First-principles data

formula; symmetry; system; functional; remark; result; experimental value
FePt; R-3m; (11-20) surface, 8.1 Å film; GGA-PBEsol; -; "density of states within about 0.2 eV of the Fermi level 0.891 states/eV per atom; spin polarisation near the Fermi level -57.71 %; largest spin moment on one atom 3.079 μB"; -
Al2Ru; I4/mmm; neutral hydrogen interstitial defect, 27-atom cell, Ru-rich; GGA-PBEsol; doubtful: it includes the strain energy of another functional's geometry; formation energy 0.76 eV; -
ClCrO; Pmmn; freestanding sheet, 2 layers; rVV10; -; calculated band gap 0.78 eV; bulk ClCrO (Pmmn): band gap 2.8 eV
C5Ge18Sn; P31m; -; LAK; -; density of states within about 0.4 eV of the Fermi level 0.101 states/eV per atom; -
stishovite (O2Si); -; substitutional nitrogen on the oxygen site, under +1% of biaxial strain in the (001) plane, 12.5% N; PBE+D3(BJ); -; "net spin moment of the cell 1 μB; largest spin moment on one atom 0.917 μB"; -
CO8Si3; C2; neutral oxygen monovacancy (site 2 of 4), 24-atom cell, from the pure elements; GGA-PBE; doubtful: it includes the strain energy of another functional's geometry; formation energy 4.26 eV; -
GeMn2Si(100); P2_1; 4.6 Å film; PET-OMat-S (machine-learned potential); -; surface energy 1.43 J/m2; -
CLiNaO3; C2/m; -; GGA-PBEsol; -; "density 2.312 g/cm³; mean distance to the nearest neighbour 1.584 Å; lattice constant a 8.424 Å; lattice constant b 5.446 Å; β of the conventional cell 107.8 °; mean distance from Na to its 6 nearest neighbours 2.334 Å"; -